Lu3SnB (Pm-3m) | r2SCAN | volume per atom 22.9 Å³ per atom
SrCdSi2O6 (C2/c) | HSE06 | calculated energy gap 5.35 eV
CoAs (P63/mmc) | r2SCAN | max. atomic moment 0.51 μB | magnetization 0.00 T | absolute value of the spin polarization at EF 0.0 % | ferromagnetic stabilization energy relative to the lowest competing magnetic order -5 meV per magnetic atom
Sr2Cd3I10 (R-3m) | HSE06+D3 | calculated smallest direct gap 3.49 eV | ρ_calc 5.30 g cm⁻³ | signed distance to the hull of all other phases (positive above) 36 meV per atom
KGeBr3 (P213) | r2SCAN | magnetic moment 0.00 Bohr magnetons per atom
IrTeBr (F-43m) | optB86b-vdW | ρ_calc 8.09 g cm⁻³ | signed distance to the hull of all other phases (positive above) 72 meV per atom
La2Cu9Zn8 (R-3m) | r2SCAN | volume per atom 15.0 Å³ per atom
wolframite-type MgMoO4 | PBE | heat of formation -2.28 eV/atom; vs observed: MgMoO4 (C2/m): formation enthalpy = -329.9 kcal/mol (298 K)
CuBe4Al (R-3m) | r2SCAN | calculated energy gap 0.00 eV
KBa2IO6 (P21/c) | r2SCAN | magnetic moment 0.00 Bohr magnetons per atom
Li2Co2(SO4)3 (I-4) | r²SCAN+U | volume per atom 13.3 Å³ per atom
Na3LuBr6 (P21/c) | r²SCAN+rVV10 | ρ_calc 4.28 g cm⁻³ | signed distance to the hull of all other phases (positive above) 8 meV per atom | cohesive energy Ec 3.58 eV/atom